First-principles data

When the intermediate for Sn-O bond breaking in aqueous HCl etching of SnO2 (cluster model Sn(OH)3-OSn(OH)3) (3 further explicit waters, etchant at 1 mol/L, its parts already together, a path on which the metal first binds the new group; at this point: with the bond whole and a new group other than water on the metal) is calculated with B3LYP-D4/C-PCM, the length of the Sn–O bond to the leaving group is 2.118 angstrom, the tin–chlorine distance in the new bond is 2.438 angstrom and the angle between the newly formed bond and the leaving-group bond is 91 deg.
We ran B3LYP-D4/C-PCM on the transition state in the aqueous cleavage of the Sn-O bond of Sn(OH)3-OZn(OH)(H2O)2 (a cluster model of an oxide of In, Ga, Zn or Sn, such as IGZO or ITO) by acid hydrolysis with H3O⁺ (3 further explicit waters, etchant at 1 mol/L, hydrolysis; at this point: Sn-O breaks) and found that its length of the Sn–O bond to the leaving group is 3.076 angstrom and its absolute value of the imaginary frequency is 113 cm^-1.
We ran B3LYP-D4/C-PCM on the first transition structure for scission of the Sn-O bond of Sn(OH)3-OSn(OH)3, a molecular model of SnO2, by the F⁻ ion in water (2 further explicit waters, etchant at 1 mol/L, a path on which the metal first binds the new group; at this point: Sn-F forms and H transfer) and found that its length of the Sn–O bond to the leaving group is 2.159 angstrom, its absolute value of the imaginary frequency is 59 cm^-1, its length of the partially formed Sn-F bond is 3.124 angstrom and its entering group–reaction centre–leaving group angle is 78 deg.
When the second transition state in the aqueous cleavage of the Sn-O bond of Sn(OH)3-OSi(OH)3 (a cluster model of a silicate of Sn) by H3PO4 (3 further explicit waters, etchant at 1 mol/L, a path on which the metal first binds the new group; at this point: 2 H transfers) is calculated with B3LYP-D4/C-PCM, the length of the Sn–O bond to the leaving group is 2.168 angstrom and the absolute value of the imaginary frequency is 626 cm^-1.
When the first transition state in the aqueous cleavage of the Sn-O bond of Sn(CH3)(OH)2-OSn(OH)2CH3 (a cluster model of a tin-oxo resist) by HCl (3 further explicit waters, etchant at 1 mol/L, its parts already together, a path on which the metal first binds the new group; at this point: Sn-Cl forms and H transfer) is calculated with B3LYP-D4/C-PCM, the length of the Sn–O bond to the leaving group is 2.016 angstrom, the absolute value of the imaginary frequency is 48 cm^-1, the length of the partially formed Sn-Cl bond is 3.340 angstrom and the entering group–reaction centre–leaving group angle is 87 deg.
When the first transition state in the aqueous cleavage of the Sn-O bond of Sn(OH)3-OSn(OH)2CH3 (a cluster model of a tin-oxo resist) by F⁻ (3 further explicit waters, etchant at 1 mol/L, a path on which the metal first binds the new group; at this point: Sn-F forms and H transfer) is calculated with B3LYP-D4/C-PCM, the length of the Sn–O bond to the leaving group is 2.126 angstrom, the absolute value of the imaginary frequency is 57 cm^-1, the length of the partially formed Sn-F bond is 3.151 angstrom and the entering group–reaction centre–leaving group angle is 74 deg.
When the first transition state in the aqueous cleavage of the Sn-O bond of Sn(CH3)(OH)2-OSn(OH)2CH3 (a cluster model of a tin-oxo resist) by Cl⁻ (3 further explicit waters, etchant at 1 mol/L, a path on which the metal first binds the new group; at this point: Sn-Cl forms) is calculated with B3LYP-D4/C-PCM, the length of the Sn–O bond to the leaving group is 2.329 angstrom, the absolute value of the imaginary frequency is 34 cm^-1, the length of the partially formed Sn-Cl bond is 3.559 angstrom and the entering group–reaction centre–leaving group angle is 86 deg.
When the transition state in the aqueous cleavage of the Sn-O bond of Sn(OH)3-OSn(OH)3 (a cluster model of SnO2) by OH⁻ (2 further explicit waters, etchant at 1 mol/L, hydrolysis; at this point: Sn-O breaks) is calculated with B3LYP-D4/C-PCM, the length of the Sn–O bond to the leaving group is 3.054 angstrom and the absolute value of the imaginary frequency is 80 cm^-1.
We ran ωB97X-D3(BJ) on the gas-phase formation of Sn(HCOO)Cl3 and HCl from SnCl4 and HCOOH by protonolysis and found that its r(Sn–O) for the bond formed in the first product is 2.08 angstrom, its Sn-O Mayer BO (bond formed, product 1) is 1.04, its net atomic charge of Sn in the first product by Hirshfeld partitioning is 0.61 e, its length of the newly formed H–Cl bond in the second product is 1.28 angstrom and its Mayer bond order between the newly bonded H and Cl atoms in the second product is 0.99.
When TS2 (Sn–O bond cleavage, SnO2 model cluster Sn(OH)2F-OSn(OH)3, aqueous F⁻ etchant) (3 further explicit waters, etchant at 1 mol/L, a path on which the metal first binds the new group; at this point: Sn-O breaks) is calculated with B3LYP-D4/C-PCM, the length of the Sn–O bond to the leaving group is 3.119 angstrom and the absolute value of the imaginary frequency is 59 cm^-1.
We ran B3LYP-D4/C-PCM on the second intermediate in the aqueous cleavage of the Sn-O bond of Sn(CH3)(OH)2-OSn(OH)2CH3 (a cluster model of a tin-oxo resist) by NH3 (3 further explicit waters, etchant at 1 mol/L, a path on which the metal first binds the new group; at this point: with the bond whole and a new group other than water on the metal) and found that its length of the Sn–O bond to the leaving group is 2.143 angstrom, its tin–nitrogen distance in the new bond is 2.297 angstrom and its angle between the newly formed bond and the leaving-group bond is 166 deg.
When the second intermediate in the aqueous cleavage of the Sn-O bond of Sn(OH)3-OIn(OH)2(H2O) (a cluster model of an oxide of In, Ga, Zn or Sn, such as IGZO or ITO) by HF2⁻ (3 further explicit waters, etchant at 1 mol/L, a path on which the metal first binds the new group; at this point: with the bond whole and a new group other than water on the metal) is calculated with B3LYP-D4/C-PCM, the length of the Sn–O bond to the leaving group is 2.131 angstrom.
We ran B3LYP-D4/C-PCM on the intermediate in the aqueous cleavage of the Sn-O bond of Sn(OH)3-OSi(OH)3 (a cluster model of a silicate of Sn) by HF (3 further explicit waters, etchant at 1 mol/L, a path on which the metal first binds the new group; at this point: with the bond whole and a new group other than water on the metal) and found that its length of the Sn–O bond to the leaving group is 2.280 angstrom, its tin–fluorine distance in the new bond is 2.009 angstrom and its angle between the newly formed bond and the leaving-group bond is 86 deg.